## Pd7Ge in Fm-3m
GFN1-xTB (tight binding) results
longitudinal speed of sound in a polycrystal: 3.678 km/s
transverse speed of sound in a polycrystal: 0.922 km/s
elastic Debye temperature: 126.2 K

## hydrogen chloride in Pnma, at p = 1.5 GPa
SCAN results
hole mass (harmonic mean over directions): 1.441 m_e

## niobium monoxide in Pm-3m, sheared by +4.5% between the [001] and [110] axes
PET-MAD-S 1.6 (machine-learned potential) results
energy relative to the unstrained cell: 6.591 meV/atom
shear stress: 3.803 GPa

## C4H6N2S2Si in Pmmn
SevenNet-0+D3(BJ) (machine-learned potential) results
volume: 12.3 Å³/atom

## La4N2O3 in C2/m, +1.6% (001) biaxial strain
r²SCAN results
theoretical smallest direct gap: 2.114 eV

## chromium disulfide in P-3m1
rev-vdW-DF2 results
volume: 16.7 Å³/atom

## Co5AgCu in I4mm
PBEsol results
density of states within about 0.2 eV of the Fermi level: 1.096 states/eV per atom
spin polarisation near the Fermi level: -72.32 %
largest spin moment on one atom: 1.710 μB

## Sr2BiTaO6 in Fm-3m
HSE06 results
energy of formation: -2.50 eV/atom

## Ag4TeO4S in P213
HSE06 results
theoretical smallest direct gap: 1.899 eV

## SrPtAl2 in P21/m
PET-OMat-S (machine-learned potential) results
elastic Debye temperature: 270.2 K

## WSn2PtS8 in P2/m
r²SCAN+rVV10 results
mean distance from the W site to its 6 nearest neighbours: 2.429 Å

## Sr3Ca3HfO8 in C2/m, -1% uniaxial strain parallel to [001]
HSE06 results
theoretical smallest direct gap: 5.530 eV
energy relative to the unstrained cell: 0.861 meV/atom
uniaxial stress, positive in tension: -1.582 GPa

## strontium trisulfide in P-421m
AM05 results
elastic constant C13: 21.03 GPa
elastic constant C33: 78.91 GPa
elastic constant C44: 30.28 GPa
Poisson's ratio (Hill average): 0.226
longitudinal speed of sound in a polycrystal: 4.946 km/s
transverse speed of sound in a polycrystal: 2.942 km/s

## TlGeSbBr6 in P312
HSE06 results
theoretical band gap: 2.80 eV

## OsTlBr6 in R-3m, under uniaxial strain of +1.5% in the [11-20] direction, other dimensions fixed
PBEsol results
remark: doubtful
mean electron mass: 1.09 m_e

## Mn2MoN in R3m
HISS results
theoretical band gap: 0.00 eV

## Ag5Al in Cmmm
PET-OMat-S (machine-learned potential) results
volume: 17.3 Å³/atom

## La2Fe4RhB4 in Fmmm
PBEsol results
energy of formation: -0.43 eV/atom

## BaAu3Ni2 in P6/mmm
r²SCAN+rVV10 results
volume: 18.7 Å³/atom

## FePt5 in Cmmm
LDA results
remark: doubtful: it includes the strain energy of another functional's geometry
energy of formation: -0.11 eV/atom

## PtAg3Ga4 in R3
LDA results
density of states within about 0.2 eV of the Fermi level: 0.391 states/eV per atom

## C2H6N4Se2 in P21/c, +1% (001) biaxial strain
DD-RSH-CAM results
theoretical band gap: 3.02 eV

## rock-salt silicon carbide
PET-OMAD-S (machine-learned potential) results
energy relative to the R3m structure: 656.9 meV/atom

## Y3BiO7 in Cmcm
r²SCAN results
theoretical smallest direct gap: 2.072 eV